PBEsol predicts that arsenic replacing tin ($\mathrm{As_{Sn}}$) in intermetallic UAu$_2$Sn [R-3m] (1/8 substitution) has a lattice constant a of 4.907 Å, a lattice constant c of 11.98 Å, a mean distance from the doped site to its 8 nearest neighbours of 3.033 Å and a change in volume per atom of -0.510 %. r2SCAN predicts that In5Al2As7 [P1] has a lattice constant a of 4.227 Å, a lattice constant b of 7.319 Å and a lattice constant c of 12.68 Å.